Relaxed structures from a DFT study of these cases:
- C on O's site with added H near the interface of amorphous Al2O3 on amorphous In3GaZn2O8
- C on O's site near the interface of amorphous Al2O3 on amorphous In3GaZn2O8

They can include metastable forms and reference structures, such as a clean host or a free molecule. Learned potentials proposed many of the starting structures, and made any amorphous part.

A periodic cell (Al52CGa10In30O157Zn20, charge -1, net moment 1 μB), relaxed in r2SCAN:
270
Lattice="11 0 0 0 11 0 0 0 26.1985" pbc="T T T"
O 0.377 10.127 0.199
In 8.327 3.486 0.3
O 7.547 9.446 0.272
In 2.548 3.757 0.609
O 5.613 7.107 0.708
Zn 6.889 0.201 0.811
Zn 3.583 0.366 0.751
O 9.277 5.166 0.996
Ga 5.756 5.209 1.062
In 3.512 7.441 1.094
In 9.413 9.153 1.12
O 5.969 3.156 1.16
O 1.354 7.778 1.205
O 3.87 5.201 1.428
In 0.117 6.07 1.409
Zn 0.058 2.463 1.562
O 9.193 2.248 1.701
O 3.297 9.705 1.721
O 3.307 2.055 1.904
Zn 1.361 9.752 1.948
O 1.054 3.992 2.264
O 9.428 7.503 2.427
O 5.862 0.1 2.459
O 0.874 0.829 2.557
O 8.865 10.552 2.596
Zn 8.481 5.707 2.678
In 5.327 2.118 2.813
O 6.555 5.578 2.785
O 3.979 7.283 3.158
Zn 4.141 5.202 3.413
Ga 10.351 0.14 3.507
Ga 2.355 1.568 3.452
Zn 8.877 2.751 3.511
In 4.333 9.496 3.528
O 0.586 6.534 3.609
O 0.248 9.472 3.617
O 7.169 1.986 3.937
O 9.462 4.519 4.015
Ga 10.204 7.748 4.116
O 4.718 3.544 4.229
O 6.178 8.949 4.245
In 7.301 10.719 4.167
O 3.608 0.428 4.254
In 0.666 4.458 4.301
Zn 2.338 7.153 4.252
In 6.452 6.897 4.541
O 10.037 1.531 4.615
O 2.67 5.321 4.815
O 1.796 2.604 4.867
O 8.562 7.151 5.032
O 2.973 8.764 5.17
Zn 1.201 9.513 5.346
In 6.357 2.905 5.631
O 8.876 10.186 5.595
O 6.892 5.008 5.681
O 10.88 8.117 5.88
Zn 4.371 0.522 6.027
O 6.422 0.537 6.014
In 3.196 3.892 6.141
In 8.994 5.02 6.057
O 5.165 6.918 6.216
O 0.141 4.869 6.303
In 9.165 1.06 6.497
Zn 1.208 1.613 6.485
O 4.561 2.385 6.616
O 8.158 2.982 6.78
In 8.92 8.432 6.848
O 1.214 10.692 6.826
Zn 0.435 6.597 7.047
In 3.929 8.284 7.051
Zn 5.893 5.504 7.293
O 10.642 2.037 7.46
O 4.362 10.312 7.567
O 2.154 2.869 7.702
O 9.405 6.449 7.654
O 1.832 7.813 7.81
O 4.204 4.734 8.045
O 7.184 8.756 7.951
In 6.491 10.796 8.022
Ga 0.947 9.512 8.18
O 8.411 0.597 8.454
In 4.017 2.568 8.684
O 10.197 9.166 8.722
O 5.972 1.757 8.947
In 7.805 2.821 8.875
O 6.857 4.872 8.912
In 0.397 3.058 9.029
Zn 8.664 5.654 9.242
O 4.418 8.026 9.156
O 9.499 3.926 9.73
Zn 2.338 7.594 9.744
O 1.828 9.694 9.804
In 3.995 10.118 9.797
O 3.301 1.065 9.917
In 6.581 8.175 9.867
In 4.833 5.27 9.993
O 6.123 10.209 10.173
In 9.248 0.203 10.321
O 10.901 1.399 10.345
O 1.787 3.845 10.338
Ga 10.152 8.128 10.286
O 8.518 7.24 10.412
O 0.548 6.991 10.493
Zn 1.563 0.513 10.624
O 4.586 3.329 10.714
Zn 5.951 1.742 10.945
O 7.963 1.833 10.903
O 3.215 6.39 11.003
O 6.024 6.527 11.133
O 9.856 9.537 11.533
Ga 2.956 2.944 11.572
In 1.397 5.442 11.685
In 9.289 3.179 11.848
O 3.763 9.468 11.868
Zn 7.847 6.431 12.149
O 2.081 1.495 12.247
In 4.513 7.471 12.305
O 10.816 4.43 12.56
O 7.874 4.569 12.587
O 5.287 1.24 12.661
O 6.229 8.59 12.704
Zn 5.487 10.358 12.742
O 2.815 4.3 12.814
O 9.92 1.604 13.18
Ga 9.932 8.871 13.303
In 2.28 9.362 13.339
Ga 0.749 1.381 13.504
O 8.638 7.558 13.523
O 0.529 7.943 13.567
O 3.362 7.668 13.988
Ga 5.849 2.037 14.2
O 5.601 3.881 14.191
Al 0.01 4.218 14.288
Al 7.461 4.216 14.273
Zn 3.752 4.421 14.4
C 1.115 10.73 14.358
O 7.643 2.432 14.51
In 7.107 8.562 14.595
O 6.378 10.543 14.622
O 0.855 2.761 14.743
O 1.172 5.394 14.829
O 9.439 9.905 14.801
O 9.411 4.517 14.99
Al 0.712 7.051 15.089
In 9.148 1.116 15.154
O 7.212 5.671 15.363
O 3.964 5.79 15.832
Al 3.613 7.629 15.801
O 5.211 1.591 15.938
O 10.137 7.252 15.909
O 5.575 7.689 15.895
Al 8.91 5.938 15.954
O 3.174 9.467 16
Al 1.67 10.473 16.189
Al 6.193 0.125 16.255
O 2.924 3.516 16.265
O 1.918 7.146 16.337
Al 9.699 8.97 16.348
Al 5.686 5.853 16.385
Al 1.171 2.575 16.528
Al 2.171 5.248 16.527
O 8.002 8.502 16.613
O 10.317 2.026 16.716
O 7.868 0.404 16.772
O 1.992 1.05 16.891
Al 4.453 2.879 16.965
O 0.225 9.69 17.012
O 0.536 4.235 17.138
O 5.653 4.194 17.226
O 5.539 9.911 17.341
Al 9.736 3.553 17.464
O 8.843 5.139 17.527
Al 6.443 8.278 17.492
Al 3.879 9.487 17.64
O 7.969 2.881 17.83
O 6.582 6.414 17.942
O 3.973 7.766 17.861
Al 7.208 4.463 18.108
Al 7.912 1.227 18.337
O 2.479 5.364 18.319
O 2.578 10.25 18.437
O 4.129 2.024 18.456
Al 2.483 1.09 18.771
O 1.366 2.539 18.816
Al 0.823 9.607 18.756
Al 2.758 7.004 18.899
O 6.429 0.649 19.132
Al 1.135 4.376 19.05
O 1.302 7.956 19.162
O 6.828 8.585 19.211
O 10.073 3.44 19.263
O 9.248 0.841 19.439
O 10.139 9.079 19.355
O 0.014 5.688 19.538
O 0.727 0.212 19.621
Al 10.823 1.838 19.598
Al 7.193 6.856 19.662
O 7.46 4.75 19.866
Al 10.659 7.407 19.931
Al 5.013 1.58 19.962
Al 9.384 5.019 20.016
O 8.902 6.801 20.019
Al 6.317 10.084 20.15
Al 9.381 10.298 20.334
O 4.659 9.354 20.409
O 3.33 0.918 20.462
O 3.436 6.795 20.516
O 1.905 4.267 20.834
O 5.916 6.437 20.83
O 5.845 2.916 20.916
O 7.844 10.041 21.103
O 0.4 1.917 21.322
Al 6.09 4.711 21.289
O 5.603 0.447 21.404
Al 4.827 7.803 21.375
Al 0.886 0.19 21.518
Al 3.753 10.475 21.486
Al 2.931 5.514 21.584
O 2.027 9.824 21.576
O 9.715 4.683 21.74
O 0.098 7.444 21.657
O 10.319 10.434 21.804
Al 1.409 3.098 22.064
Al 6.395 1.802 22.238
O 4.353 4.634 22.211
Al 1.68 8.137 22.413
O 6.13 8.464 22.445
Al 0.103 5.764 22.551
O 3.549 8.201 22.648
O 8.094 2.145 22.707
O 1.869 6.282 22.748
Al 7.507 9.401 22.715
O 7.13 4.805 22.823
Al 8.687 3.884 22.93
O 2.792 2.423 22.991
O 0.674 4.06 23.283
O 3.967 10.883 23.31
O 1.006 0.434 23.455
Al 4.123 3.464 23.529
O 8.987 8.82 23.52
Al 10.418 9.938 23.476
O 5.568 2.427 23.682
O 7.032 10.901 23.696
Al 2.655 0.882 23.878
O 0.74 8.797 23.896
O 10.124 5.949 24.009
Al 8.31 1.15 24.223
Al 4.125 7.831 24.243
Al 6.537 5.721 24.257
O 4.952 6.33 24.253
Al 5.367 10.682 24.387
Al 9.279 7.348 24.523
O 9.791 0.268 24.581
O 9.288 3.519 24.561
Al 10.987 4.086 24.889
O 7.568 7.042 24.901
O 5.274 9.036 24.993
Al 0.491 0.697 25.329
O 3.998 3.395 25.306
O 2.782 7.989 25.372
O 2.32 0.743 25.563
O 7.438 1.735 25.65
Al 5.671 2.581 25.596
O 6.595 4.536 25.582
Al 1.017 8.434 25.66
O 5.163 0.744 25.814
O 0.37 2.443 25.797
O 10.254 7.823 25.905
Al 6.537 8.15 25.874
O 1.053 5.027 25.971

A periodic cell (Al52CGa10In30O157Zn20, charge +2, net moment 2 μB), relaxed in r2SCAN:
270
Lattice="11 0 0 0 11 0 0 0 26.1985" pbc="T T T"
O 0.307 10.064 0.222
O 7.524 9.471 0.257
In 8.221 3.51 0.411
O 5.522 7.156 0.616
In 2.545 3.748 0.654
Zn 6.902 0.231 0.799
Zn 3.568 0.341 0.768
O 9.211 5.177 1.006
Ga 5.718 5.272 1.048
In 3.454 7.455 1.104
In 9.386 9.116 1.078
O 5.967 3.192 1.161
O 1.307 7.734 1.163
O 3.843 5.218 1.429
In 0.076 6.031 1.411
Zn 0.045 2.415 1.631
O 9.178 2.231 1.711
O 3.265 9.674 1.738
O 3.288 2.033 1.918
Zn 1.33 9.716 1.959
O 1.037 3.968 2.283
O 5.847 0.104 2.443
O 9.454 7.491 2.401
O 0.864 0.787 2.575
O 8.863 10.517 2.589
Zn 8.45 5.737 2.706
In 5.322 2.117 2.797
O 6.517 5.638 2.761
O 3.962 7.271 3.17
Zn 4.127 5.189 3.419
Ga 10.329 0.099 3.526
Ga 2.336 1.539 3.475
Zn 8.882 2.748 3.524
In 4.307 9.474 3.547
O 0.587 6.515 3.618
O 0.253 9.443 3.644
O 7.171 1.984 3.924
O 9.448 4.524 4.011
Ga 10.22 7.742 4.098
In 7.281 10.714 4.129
O 4.703 3.523 4.226
O 3.564 0.383 4.278
In 0.653 4.444 4.32
Zn 2.331 7.129 4.278
O 6.157 8.947 4.258
O 10.074 1.536 4.612
In 6.404 6.901 4.558
O 2.66 5.297 4.837
O 1.779 2.573 4.905
O 8.551 7.139 4.997
O 2.966 8.725 5.218
Zn 1.2 9.5 5.372
In 6.345 2.891 5.613
O 8.88 10.201 5.555
O 6.864 5.001 5.676
O 10.868 8.106 5.899
Zn 4.341 0.514 6.03
O 6.381 0.531 5.977
In 8.97 5.043 6.042
In 3.174 3.857 6.147
O 0.108 4.84 6.326
O 5.173 6.93 6.285
In 9.183 1.077 6.461
Zn 1.194 1.583 6.53
O 4.552 2.375 6.633
O 8.181 2.981 6.746
In 8.899 8.426 6.772
O 1.303 10.655 6.868
Zn 0.411 6.576 7.059
In 3.892 8.274 7.094
Zn 5.88 5.468 7.304
O 10.661 1.832 7.639
O 4.355 10.326 7.623
O 2.139 2.85 7.746
O 9.382 6.475 7.662
O 1.788 7.783 7.893
O 7.184 8.776 7.882
In 6.483 10.797 7.968
O 4.195 4.702 8.081
Ga 0.978 9.512 8.234
O 8.376 0.598 8.384
In 4.011 2.551 8.698
In 7.803 2.803 8.825
O 5.957 1.725 8.948
O 6.874 4.843 8.912
O 10.227 9.266 8.861
In 0.428 3.007 9.114
Zn 8.691 5.618 9.248
O 4.399 8.037 9.202
O 9.498 3.874 9.747
In 6.586 8.081 9.726
Zn 2.286 7.554 9.822
In 4.022 10.148 9.808
O 1.896 9.669 9.861
In 4.809 5.254 10.007
In 9.402 0.16 10.114
O 3.32 1.126 10.09
O 6.191 10.128 10.192
O 1.842 3.787 10.424
O 8.521 7.239 10.399
Ga 10.16 8.108 10.356
O 0.001 1.373 10.521
O 0.525 6.957 10.666
Zn 1.614 0.372 10.815
O 7.987 1.724 10.843
O 4.657 3.327 10.775
Zn 5.984 1.823 10.932
O 3.201 6.354 11.063
O 6.007 6.531 11.089
O 9.854 9.578 11.543
Ga 3.031 2.818 11.572
In 9.129 3.088 11.845
In 1.421 5.364 11.817
O 4.001 9.612 11.941
Zn 7.826 6.589 12.168
In 4.512 7.527 12.237
Zn 5.988 10.298 12.214
O 2.176 1.371 12.456
O 10.95 3.782 12.537
O 7.985 4.692 12.603
O 5.537 1.123 12.668
O 6.433 8.472 12.666
O 2.832 4.142 12.892
O 9.936 1.337 13.237
Ga 0.631 1.981 13.154
Ga 9.765 9.16 13.311
O 8.774 7.638 13.592
O 0.696 5.911 13.85
O 0.667 8.813 14.019
In 3.664 9.92 13.988
O 3.657 7.752 14.071
Ga 5.93 2.069 14.174
O 5.684 3.905 14.163
Al 10.965 4.36 14.25
Al 7.522 4.292 14.266
C 1.273 10.008 14.271
O 7.728 2.486 14.431
Zn 3.861 4.47 14.381
In 7.018 8.435 14.646
O 0.866 2.917 14.733
O 5.838 10.25 14.712
O 9.351 10.019 14.891
O 9.404 4.58 15.009
Al 0.719 7.208 14.987
In 9.168 1.173 15.217
O 7.238 5.759 15.35
O 5.21 1.577 15.865
O 4.043 5.735 15.911
O 10.197 7.31 15.899
Al 3.682 7.588 15.919
Al 8.934 6.029 15.977
O 3.253 9.401 15.994
O 1.942 6.878 16.144
O 5.599 7.651 16.052
Al 6.024 0.028 16.299
O 2.984 3.503 16.279
Al 9.701 8.996 16.358
Al 1.837 10.373 16.403
Al 1.213 2.614 16.483
Al 5.753 5.832 16.451
O 8.029 8.461 16.632
O 7.723 0.418 16.694
O 2.02 1.06 16.713
O 10.374 2.071 16.704
Al 2.336 5.168 16.7
Al 4.517 2.852 16.945
O 0.605 4.351 16.898
O 0.254 9.687 16.98
O 5.73 4.149 17.221
Al 9.776 3.613 17.388
O 8.865 5.176 17.524
O 5.496 9.833 17.484
Al 6.518 8.261 17.567
O 8.044 2.884 17.803
O 3.812 7.696 17.912
O 6.605 6.379 18.01
Al 7.256 4.442 18.14
Al 7.863 1.219 18.294
Al 4.031 9.373 18.341
O 2.525 10.251 18.251
O 4.166 1.98 18.412
O 2.485 5.289 18.447
Al 2.507 1.116 18.713
O 1.393 2.566 18.673
Al 0.772 9.612 18.751
Al 2.66 6.936 19.004
O 6.439 0.627 19.156
O 10.205 3.507 19.171
Al 1.085 4.36 19.156
O 1.282 7.989 19.177
O 9.284 0.867 19.306
O 6.816 8.532 19.297
O 10.095 9.095 19.304
O 0.747 0.23 19.547
Al 10.838 1.841 19.497
O 0.013 5.752 19.47
Al 7.181 6.796 19.744
O 7.487 4.73 19.891
Al 10.616 7.435 19.944
Al 5.037 1.551 19.965
Al 9.405 5.037 19.992
O 8.893 6.803 20.067
O 4.474 9.36 20.135
Al 6.319 10 20.306
Al 9.402 10.371 20.277
O 3.3 0.901 20.39
O 3.383 6.766 20.585
O 1.82 4.29 20.904
O 5.88 6.386 20.888
O 5.861 2.843 20.964
O 7.904 10.251 21.09
O 0.402 1.932 21.23
Al 4.776 7.768 21.323
O 5.507 0.375 21.374
Al 6.078 4.635 21.35
Al 0.897 0.217 21.481
O 2.011 9.837 21.525
Al 3.735 10.49 21.481
O 9.812 4.626 21.656
Al 2.899 5.491 21.688
O 0.1 7.441 21.65
O 10.35 10.434 21.738
O 6.114 8.797 21.971
Al 1.318 3.092 22.11
O 4.318 4.57 22.23
Al 6.461 1.677 22.308
Al 1.649 8.171 22.408
Al 0.061 5.765 22.564
O 3.562 8.297 22.588
O 8.122 2.289 22.693
Al 7.494 9.582 22.674
O 7.136 4.854 22.839
O 1.834 6.308 22.826
O 2.716 2.411 23.007
Al 8.767 4.086 22.99
O 3.926 10.915 23.292
O 0.961 0.45 23.41
O 0.603 4.052 23.352
Al 10.384 10.002 23.435
Al 4.094 3.389 23.53
O 8.92 8.899 23.477
O 6.966 0.09 23.568
O 5.537 2.378 23.692
O 9.758 5.881 23.79
Al 2.597 0.857 23.881
O 0.696 8.833 23.868
O 4.948 6.448 24.053
Al 6.489 5.763 24.24
Al 4.084 7.914 24.217
Al 8.499 1.508 24.27
Al 9.183 7.377 24.435
Al 5.352 10.805 24.356
O 9.785 0.318 24.577
O 9.299 3.344 24.608
O 5.328 9.1 24.824
O 7.489 7.113 24.853
Al 0.026 3.842 24.983
O 3.962 3.38 25.31
O 2.759 8.042 25.35
Al 0.478 0.601 25.375
O 2.295 0.59 25.552
Al 5.644 2.586 25.6
O 6.534 4.598 25.575
Al 0.969 8.41 25.63
O 7.413 1.78 25.661
O 5.139 0.762 25.841
O 10.217 7.765 25.804
Al 6.492 8.215 25.835
O 0.423 2.324 25.87
O 0.98 4.95 25.978

A periodic cell (Al52CGa10In30O157Zn20, charge -2), relaxed in r2SCAN:
270
Lattice="11 0 0 0 11 0 0 0 26.1985" pbc="T T T"
O 0.366 10.134 0.198
In 8.33 3.489 0.291
O 7.548 9.454 0.273
In 2.547 3.766 0.62
Zn 3.569 0.38 0.747
O 5.613 7.114 0.712
Zn 6.882 0.207 0.814
O 9.271 5.17 0.994
Ga 5.754 5.213 1.064
In 3.509 7.451 1.096
In 9.414 9.162 1.123
O 5.954 3.155 1.158
O 1.347 7.788 1.2
O 3.868 5.209 1.434
In 0.11 6.077 1.395
Zn 0.052 2.45 1.568
O 9.182 2.256 1.705
O 3.288 9.718 1.72
O 3.292 2.056 1.912
Zn 1.352 9.766 1.956
O 1.048 3.987 2.258
O 9.432 7.504 2.415
O 5.861 0.105 2.461
O 0.866 0.835 2.586
O 8.867 10.554 2.613
Zn 8.485 5.702 2.685
In 5.319 2.119 2.82
O 6.556 5.584 2.779
O 3.975 7.298 3.153
Zn 4.15 5.212 3.427
Ga 10.341 0.138 3.55
Ga 2.352 1.576 3.478
Zn 8.869 2.748 3.522
In 4.334 9.508 3.526
O 0.589 6.531 3.586
O 0.25 9.476 3.623
O 7.158 1.989 3.948
O 9.462 4.518 4.018
Ga 10.21 7.745 4.107
O 4.716 3.546 4.231
In 7.303 10.736 4.194
O 3.624 0.443 4.261
In 0.666 4.463 4.299
Zn 2.332 7.159 4.25
O 6.178 8.965 4.251
In 6.47 6.908 4.538
O 10.026 1.546 4.64
O 2.669 5.324 4.808
O 1.791 2.612 4.896
O 8.569 7.168 5.018
O 2.962 8.778 5.158
Zn 1.193 9.527 5.37
In 6.338 2.908 5.647
O 8.897 10.223 5.609
O 6.902 5.01 5.661
O 10.89 8.113 5.861
Zn 4.376 0.512 6.047
O 6.429 0.556 6.048
In 8.996 5.005 6.073
In 3.172 3.918 6.176
O 5.141 6.89 6.168
O 0.151 4.895 6.293
Zn 1.19 1.658 6.548
In 9.175 1.085 6.553
O 4.528 2.382 6.623
O 8.131 2.99 6.801
In 8.944 8.445 6.848
O 1.192 10.727 6.839
In 3.929 8.265 7.027
Zn 0.417 6.614 7.073
Zn 5.906 5.518 7.282
O 10.617 2.158 7.474
O 9.39 6.441 7.644
O 4.385 10.279 7.562
O 2.134 2.912 7.769
O 1.834 7.832 7.796
O 7.178 8.767 7.891
O 4.191 4.745 8.002
In 6.511 10.809 8.062
Ga 0.948 9.535 8.199
O 8.414 0.648 8.524
In 3.999 2.547 8.699
O 10.198 9.148 8.654
In 7.784 2.879 8.911
O 6.855 4.907 8.882
O 5.964 1.783 8.984
In 0.365 3.146 9.093
O 4.444 7.939 9.093
Zn 8.66 5.698 9.274
Zn 2.237 7.573 9.742
O 9.457 3.974 9.803
In 6.576 8.108 9.782
O 1.83 9.672 9.829
In 4.007 10.036 9.787
O 3.333 0.979 9.862
In 4.676 5.352 9.949
O 6.137 10.137 10.175
O 10.95 1.425 10.317
Ga 10.109 8.233 10.304
In 9.23 0.336 10.436
O 1.618 4.073 10.435
O 0.439 7.009 10.429
O 8.495 7.298 10.409
Zn 1.611 0.549 10.63
O 4.433 3.388 10.696
Zn 5.853 1.831 10.953
O 7.917 1.953 10.97
O 3.149 6.485 11.039
O 6.009 6.479 11.066
O 9.881 9.654 11.505
Ga 2.772 3.157 11.602
In 9.24 3.292 11.946
In 1.26 5.727 11.933
O 3.908 9.395 11.855
O 2.073 1.591 12.25
Zn 7.938 6.672 12.255
In 4.616 7.383 12.336
O 5.329 1.148 12.62
Zn 5.62 10.256 12.639
O 10.776 4.45 12.731
O 7.896 4.766 12.71
O 2.777 4.483 12.845
O 6.381 8.448 12.754
O 9.914 1.634 13.207
In 2.376 9.251 13.268
O 0.741 7.573 13.359
Ga 10.299 9.178 13.396
Ga 0.748 1.234 13.493
O 8.926 7.811 13.484
O 3.489 7.623 13.997
O 5.492 3.804 14.128
C 0.831 10.38 14.078
Ga 5.835 1.942 14.167
Al 7.244 4.217 14.238
Al 0.06 4.076 14.415
O 7.612 2.47 14.466
Zn 3.666 4.372 14.455
In 7.334 8.68 14.599
O 6.357 10.564 14.592
O 0.902 2.589 14.79
O 1.235 5.263 14.903
Al 0.754 6.937 15.021
O 9.261 9.96 14.955
In 9.12 1.145 15.19
O 9.585 4.353 15.376
O 7.26 5.583 15.416
Al 3.645 7.583 15.793
O 5.193 1.578 15.915
O 3.99 5.749 15.87
O 10.182 7.209 15.863
O 5.626 7.66 15.886
O 3.115 9.451 15.925
Al 1.555 10.395 15.942
Al 8.949 5.901 16.043
Al 6.164 0.117 16.237
O 2.94 3.464 16.294
O 1.935 7.111 16.292
Al 5.702 5.848 16.411
Al 9.713 8.919 16.374
Al 1.205 2.482 16.608
Al 2.181 5.209 16.56
O 8.042 8.383 16.675
O 7.806 0.437 16.779
O 1.973 0.892 16.79
O 10.333 1.966 16.782
Al 4.474 2.853 16.969
O 0.248 9.643 16.974
O 0.589 4.208 17.16
O 5.666 4.165 17.238
Al 9.757 3.6 17.325
O 5.516 9.898 17.306
Al 6.424 8.259 17.472
Al 3.837 9.499 17.546
O 8.862 5.199 17.668
O 7.994 2.906 17.797
O 3.959 7.777 17.814
O 6.553 6.388 17.977
Al 7.212 4.462 18.132
Al 7.903 1.257 18.328
O 2.489 5.356 18.339
O 4.131 1.961 18.435
O 2.64 10.204 18.515
O 1.402 2.472 18.703
Al 0.855 9.593 18.703
Al 2.5 1.011 18.75
Al 2.768 7.007 18.884
Al 1.109 4.349 19.026
O 6.429 0.658 19.139
O 1.304 7.946 19.145
O 10.139 3.447 19.2
O 6.812 8.591 19.191
O 10.142 9.078 19.311
O 9.236 0.837 19.424
Al 10.824 1.817 19.506
O 0.033 5.697 19.549
O 0.73 0.19 19.571
Al 7.192 6.873 19.662
O 7.453 4.723 19.891
Al 9.387 5.016 19.942
Al 10.658 7.413 19.917
Al 5.001 1.573 19.966
O 8.899 6.808 20.015
Al 6.314 10.088 20.133
Al 9.374 10.284 20.304
O 3.319 0.921 20.476
O 3.451 6.795 20.501
O 4.684 9.345 20.456
O 1.915 4.224 20.794
O 5.93 6.446 20.843
O 5.821 2.92 20.913
O 7.839 10.017 21.093
O 0.416 1.906 21.247
Al 6.097 4.715 21.285
O 5.604 0.454 21.408
Al 4.831 7.794 21.398
Al 0.889 0.182 21.465
Al 2.921 5.496 21.54
Al 3.75 10.472 21.484
O 0.08 7.469 21.648
O 2.027 9.817 21.571
O 9.704 4.678 21.694
O 10.321 10.431 21.77
Al 1.398 3.08 22.035
Al 6.382 1.816 22.235
O 4.344 4.642 22.206
Al 1.671 8.128 22.401
Al 0.073 5.761 22.505
O 6.128 8.438 22.5
O 8.084 2.15 22.701
O 1.844 6.259 22.694
O 3.536 8.177 22.657
Al 7.501 9.396 22.714
O 7.126 4.806 22.827
Al 8.69 3.894 22.908
O 2.782 2.426 22.988
O 0.648 4.04 23.252
O 3.96 10.877 23.308
O 0.992 0.441 23.429
Al 10.425 9.947 23.447
Al 4.11 3.473 23.526
O 8.991 8.829 23.51
O 5.558 2.437 23.682
O 7.025 10.898 23.696
Al 2.641 0.878 23.86
O 0.742 8.803 23.889
O 10.107 5.956 23.97
Al 8.3 1.151 24.213
Al 4.128 7.828 24.249
Al 6.539 5.725 24.259
O 4.948 6.323 24.271
Al 5.36 10.681 24.387
O 9.283 3.525 24.548
Al 9.279 7.356 24.508
O 9.785 0.27 24.561
Al 10.991 4.066 24.87
O 7.569 7.049 24.903
O 5.262 9.041 25.011
Al 0.479 0.695 25.316
O 3.987 3.401 25.305
O 2.776 7.983 25.371
O 2.308 0.735 25.546
O 7.434 1.738 25.644
Al 5.663 2.586 25.595
O 6.595 4.54 25.586
Al 1.013 8.44 25.656
O 5.155 0.749 25.81
O 0.353 2.434 25.793
O 10.253 7.824 25.896
Al 6.537 8.156 25.877
O 1.044 5.018 25.955
